cadmium tin sulfide Cd4Sn3S7 (No. 44), in the Pb4Sn3S7 lattice; DFT (r2SCAN) (remark: doubtful: a control may not isolate what it is meant to, or may not be quite as described); computed E_gap 0.5 eV
SrGeS2 (P4/mmm); DFT-PBEsol; computed E_gap 0.6 eV